First-principles data

| Compound | Symmetry | System | Functional | Remark | Result |
|---|---|---|---|---|---|
| diamond-cubic Ge | Fd-3m | O on Ge's site, charge -2, O relaxed off the site, like an interstitial beside a vacancy, no free-carrier scattering | HSE06 (partly with r²SCAN force constants) + T-matrix and Boltzmann transport | the same calculation in r2SCAN missed its lab check on dopants that give free carriers; rough, as its electronic state depends on the k-points; rough, as an atom is too loosely held to be harmonic; rough, as it relaxed to another structure than r2SCAN's; that move may be an artifact of one k-point | concentration of defects at which the phonon thermal conductivity at 300 K falls by 10% 2.9e+18 cm⁻³; concentration of defects at which the phonon thermal conductivity at 300 K falls by 50% 5e+19 cm⁻³ |
| 4H-SiC | - | N interstitial, 4H polytype, neutral, 1 unpaired electron, averaged over directions | r²SCAN + T-matrix and Boltzmann transport | this method missed its lab check; leaves out scattering by the defect's spin or reorientation | concentration of defects at which the phonon thermal conductivity at 300 K falls by 10% 7.3e+18 cm⁻³; concentration of defects at which the phonon thermal conductivity at 300 K falls by 50% 1.4e+20 cm⁻³ |
| C | Fd-3m | interstitial Ti, neutral | PBEsol (partly with r²SCAN force constants) + T-matrix and Boltzmann transport | the same calculation in r2SCAN missed its lab check; from a small supercell, whose images affect the defect strongly | concentration of defects at which the phonon thermal conductivity at 300 K falls by 10% 1.1e+18 cm⁻³; concentration of defects at which the phonon thermal conductivity at 300 K falls by 50% 1.5e+19 cm⁻³ |
| InP | - | substitutional Bi on the P site, neutral charge state | r²SCAN + T-matrix and Boltzmann transport | this method missed its lab check | concentration of defects at which the phonon thermal conductivity at 300 K falls by 10% 7.9e+17 cm⁻³; concentration of defects at which the phonon thermal conductivity at 300 K falls by 50% 2.9e+19 cm⁻³ |
| AlN | - | substitutional Br on the N site, q = +2, w/o free-carrier scattering, directional avg. | HSE06 (partly with r²SCAN force constants) + T-matrix and Boltzmann transport | the same calculation in r2SCAN missed its lab check on dopants that give free carriers; the defect's scattering is probably a little low | concentration of defects at which the phonon thermal conductivity at 300 K falls by 10% 2.7e+18 cm⁻³; concentration of defects at which the phonon thermal conductivity at 300 K falls by 50% 4.6e+19 cm⁻³ |
| baddeleyite-type HfO2 | - | substitutional Ca on the Hf site, q = -2, w/o free-carrier scattering, directional avg. | r²SCAN + T-matrix and Boltzmann transport | this method missed its lab check on dopants that give free carriers; the defect's scattering is probably a little low; the host's anharmonic force constants fit less well than usual | concentration of defects at which the phonon thermal conductivity at 300 K falls by 10% 8.2e+19 cm⁻³ |
| ZnInGaO4 | R3m | substitutional Au on the In site, modeled as ordered, net charge +2 per defect, ignoring phonon scattering by free carriers, mean over all directions | HSE06 (partly with r²SCAN force constants) + T-matrix and Boltzmann transport | the same calculation in r2SCAN missed its lab check on dopants that give free carriers; the defect's scattering is probably a little low; the change in the bonds probably reaches beyond the atoms calculated; the real, disordered material conducts heat much less well | concentration of defects at which the phonon thermal conductivity at 300 K falls by 10% 5e+19 cm⁻³; concentration of defects at which the phonon thermal conductivity at 300 K falls by 50% 9.4e+20 cm⁻³ |
| MgO | - | substitutional Nb on the Mg site, defect charge +3, carrier-phonon scattering not included | PBEsol (partly with r²SCAN force constants) + T-matrix and Boltzmann transport | the same calculation in r2SCAN missed its lab check on dopants that give free carriers; the defect's scattering is probably a little low | concentration of defects at which the phonon thermal conductivity at 300 K falls by 10% 1.8e+19 cm⁻³; concentration of defects at which the phonon thermal conductivity at 300 K falls by 50% 2.6e+20 cm⁻³ |
| zinc-blende BP | - | substitutional Ga on the B site, neutral charge state | r²SCAN + T-matrix and Boltzmann transport | this method missed its lab check | concentration of defects at which the phonon thermal conductivity at 300 K falls by 10% 1.4e+18 cm⁻³; concentration of defects at which the phonon thermal conductivity at 300 K falls by 50% 3.7e+19 cm⁻³ |
| bixbyite In2O3 | Ia-3 | Zn interstitial, defect charge +2, carrier-phonon scattering not included | HSE06 (partly with r²SCAN force constants) + T-matrix and Boltzmann transport | the same calculation in r2SCAN missed its lab check on dopants that give free carriers; the defect's scattering is probably a little low | concentration of defects at which the phonon thermal conductivity at 300 K falls by 10% 1.7e+19 cm⁻³; concentration of defects at which the phonon thermal conductivity at 300 K falls by 50% 3.5e+20 cm⁻³ |
| β-Ga2O3 | C2/m | N on O's site, threefold (two tetrahedral Ga neighbors) O site, charge +1, N relaxed off the site, no free-carrier scattering, averaged over directions | HSE06 (partly with r²SCAN force constants) + T-matrix and Boltzmann transport | the same calculation in r2SCAN missed its lab check on dopants that give free carriers; the defect's scattering is probably a little low | concentration of defects at which the phonon thermal conductivity at 300 K falls by 10% 1.1e+20 cm⁻³ |
| c-BAs | - | N interstitial, defect charge +1, carrier-phonon scattering not included | HSE06 (partly with r²SCAN force constants) + T-matrix and Boltzmann transport | the same calculation in r2SCAN missed its lab check on dopants that give free carriers; from a small supercell, whose images affect the defect strongly; rough, as an atom is too loosely held to be harmonic | concentration of defects at which the phonon thermal conductivity at 300 K falls by 10% 4.7e+17 cm⁻³; concentration of defects at which the phonon thermal conductivity at 300 K falls by 50% 4.8e+18 cm⁻³ |